Calculated properties

When the surface reaction PF₃* → PF₂* + F* on the Si-terminated MnP-type RhSi(011) surface (axes b < a < c) is calculated with rev-vdW-DF2, the P-F separation at the saddle point for the dissociating bond is 1.81 Å, the ν_imag of the transition state (magnitude, slab frozen) is 129 cm^-1, the Q_ads^TS (Bader, net) is -0.30 e and the E_ZPE(TS) − E_ZPE(IS) is -0.04 eV.